Calculated properties

Formula  Symmetry  Case  Theory  Remark  Result
α-quartz silica  #154  Pb dopant on a Si site (Pb_Si), charge -1, spin 1/2, about C1 symmetry, nucleus: O with 1 Si at 1.59 Å and 1 Pb at 2.18 Å, 2.18 Å from the atom with the most spin  HSE06  -  smallest-magnitude principal value of the ¹⁷O hyperfine tensor -70.9 MHz; ¹⁷O principal hyperfine coupling constant (middle by magnitude) -71.3 MHz; ¹⁷O principal hyperfine coupling constant (largest in magnitude) -197 MHz; core spin-polarisation contribution to A_iso(¹⁷O) 34.5 MHz
heavily Mg-doped InAlP₂ (P-4m2) with 6.25% substitution on the Al sublattice (6.8×10²⁰ cm⁻³)  -  ordered alloy, periodically repeated neutral dopants, lattice constants fixed at the undoped r2SCAN values, no SOC  r2SCAN  the same calculation in HSE06 missed its lab check  optical (conductivity) effective mass of holes 0.681 m₀; ħω_p 1.17 eV
gaseous Te(OiPr)2⁻  -  doublet, anion of: diisopropoxotellurium  ωB97X-D3(BJ)  -  central atom–ligand distance d(Te–O) 2.137 angstrom; angle O-Te-O 171 °
(101̄0) LaCl₃  -  reaction La* + 3 Cl* + PF3(g) → La vacancy + LaCl3(PF3)(g) at a top La atom (originally bonded to 8 Cl), surface unit cell of 1.96 nm²  HSE06-D3(BJ)//r2SCAN+rVV10  not checked against measurements  overall ΔE per removed atom 4.63 eV
bare α-Al₂O₃(11̄02) slab  -  etch step *OH + *OH → *O + H2O(g) (H2O forming from OH and a neighbouring OH; once the site has reacted with 2 HCl), 1.22 nm² supercell  r2SCAN+rVV10  charges from the smooth valence density  q_Bader(reacting H) at the TS 0.67 e
free-standing GeO₂ in the rutile structure (P42/mnm, (101) slab, thickness = 10 cation layers)  -  zero adsorbate coverage  one-shot HSE06 on r2SCAN+rVV10 orbitals and geometries  not checked against measurements; the k-mesh can miss a band edge  Eea relative to the bulk conduction-band edge (mean of both sides) 4.97 eV
wurtzite aluminum nitride  #186  complex of a Ti dopant on an Al site and H at an interstitial site (Ti_Al–Hᵢ), total magnetic moment 1 μB for q = +1 and 0 μB for q = 0, metastable configuration at q = 0  r2SCAN + one-dimensional multiphonon theory with HSE06 coupling  one charge is never the lowest (negative U); a lower electronic state was found; such values missed their lab check badly, and real capture can be far faster  direct multiphonon-emission cross section for conduction-band electron capture at room temperature, q = +1 5.1e-14 cm²
pristine Ta(110)  -  surface Ta atom (bonded to 10 Ta, and to 5 C of the adsorbate; level with the adsorbate-free surface's top heavy atom) beside intact adsorbed HfCp(NMe2)3, surface coverage 0.81 nm⁻²  r2SCAN on r2SCAN+rVV10 geometries  partly dissociated, with a bond stretched by over 18%  ground-state QTAIM charge of Ta 0.44 e; Bader charge of Ta with the core hole (hole charge included) -0.28 e
non-crystalline In-Zn oxide of metal composition In:Zn = 2:1  -  In atom (neighbours O at 2.12, 2.13, 2.20, 2.22, 2.25 and 2.42 Å; nearest metal In at 3.25 Å), melt-quench model no. 8, without defects  r2SCAN  not checked against measurements; a learned potential made the glass  In 1s XPS binding energy shift (initial-state approximation) referenced to the mean of all In sites in the defect-free film 0.12 eV
4H-SiC(112̄0), originally bare, with an adsorbed HCl density of 7.5 nm⁻²  -  removal of one surface atom as CCl4(g), surface unit cell of 1.07 nm²  rev-vdW-DF2//r2SCAN+rVV10  not checked against measurements; an upper bound  removal energy at the easiest site found, with any ligands taken from the surface 13.07 eV
elementary step CH₄* → CH₃* + H* on the Si termination of NbSi₂(101̄2) at 3.9 nm⁻² Cl precoverage  -  1.53 nm² surface supercell  r2SCAN+rVV10//rev-vdW-DF2  the same calculation in rev-vdW-DF2 missed its lab check on clean surfaces' barriers  energy barrier for the surface reaction from the adsorbed initial state 1.51 eV; Ea,rev (from separately adsorbed products) 1.69 eV; ETS − E(gas-phase reactant) 1.35 eV; TS energy shift, covered minus clean surface, gas-referenced 0.50 eV
adsorbate-free cubic-phase TaN(100) with structural distortion  -  surface Ta atom (bonded to H and 5 N; 0.7 Å below the adsorbate-free surface's top heavy atom; one of 2 alike) beside intact adsorbed B2H6, surface coverage 0.65 nm⁻²  PBEsol ΔSCF on r2SCAN+rVV10 geometries  its lab check passed, but had no case like this; the thin slab distorts; the surface is metastable, as it has a lower form; the slab is probably too thin, so it may be 0.4 eV off; its calibration, in a metal, may not carry over; at best metastable, as a reacted form is lower  binding energy of the Ta 4f7/2 photoemission line (zero at the Fermi level, calibrated using one measured line) 23.70 eV